First-principles data

A Zn atom (with a share of the trapped electrons; neighbours O at 1.96, 2.02 and 2.10 Å; nearest metal Zn at 2.48 Å; 1.66 Å from the defect) at an O vacancy with one H 2.6 Å away (charge -1; as H on metal; the missing O was bonded to 1 Ga and 3 Zn; the metals nearest to the vacant site are Ga at 1.5 Å, Zn at 1.7 Å, Zn at 1.8 Å, Zn at 3.0 Å and Ga at 3.3 Å) in amorphous InGaZnO_x (In/Ga/Zn molar ratio 1/3/2) was studied in LAK on r²SCAN geometries (remark: such values missed their lab check; a learned potential made the glass; metals trap two of the electrons, and in HSE06 such forms are almost never as stable as charge +1; the sign means little, as η is near 1), where its quadrupole coupling C_Q of ⁶⁷Zn equals 16.2 MHz and its field-gradient asymmetry η equals 0.89.
Within harmonic transition-state theory on r²SCAN+rVV10//rev-vdW-DF2, N$_2$H$_4$(ads) → NH$_2$NH(ads) + H(ads) on Mo(321) at a C$_6$H$_6$ precoverage of 1.2 nm⁻² (slab area 1.67 × 10⁻¹⁴ cm² per cell) (remark: the same calculation in rev-vdW-DF2 missed its lab check on clean surfaces' barriers) is found to have a log10 of the forward rate constant in s⁻¹ (200 °C) of 8.8, a log10 of the forward rate constant in s⁻¹ (300 °C) of 9.5, a log10 of the forward rate constant in s⁻¹ (400 °C) of 10.1 and a log10 of the backward rate constant in s⁻¹ (300 °C, per site at unit coverages) of -3.1.